Computed values

compound & case & method & remark & result \\
\hline
SiGe:B (F-43m, [B] = 1.5×10²¹ cm⁻³, 6.25% of the Si sublattice) & ordered alloy supercell, periodic charge-neutral doping, pristine r2SCAN lattice constants, SOC not included & TASK on r2SCAN geometries & the same calculation in HSE06 missed its lab check & theoretical change in the band gap on doping (between the host-like band edges) -0.030 eV \\
polar orthorhombic (Pca21) HfO2 with Al on 6.25% of the cation sites and compensating vacancies on 1.56% of the O sites & (001) thin film under -1% epitaxial strain, equal biaxial, one Hf30Al2O63 SQS supercell, single-domain, Cartesian 1 along the longest lattice vector of the polar cell, 3 along +P with fluorite as the zero of polarization & DFT (LDA) & not checked against measurements & piezoelectric constant e33 -0.79 C/m²; piezoelectric constant e31 -0.35 C/m²; piezoelectric constant e32 -1.29 C/m²; piezoelectric constant e15 0.06 C/m²; piezoelectric constant e24 1.06 C/m² \\